{"formula": "CuHfInMg", "sg": "Imm2, orthorhombic", "xc": "GGA-PBEsol", "V/N [Å3/atom]": 18.3}
{"formula": "BrIPb", "sg": "P21/m, monoclinic", "xc": "DD-RSH-CAM", "calculated E_gap [eV]": 3.77}